First-principles data

optB86b-vdW predicts that the halfway point between AbBcBbA BcCaCcB and AbBcBbA CaAbAaC stacking in a parallel bilayer of MoSi₂N₄ (4 GPa out-of-plane compression, bottom-to-top site notation, anions capitalized) (remark: not checked against measurements) has an energy (enthalpy) relative to AbBcBbA BcCaCcB stacking of 25.35 meV per unit cell and an interlayer spacing between the facing atomic planes of 2.790 Å.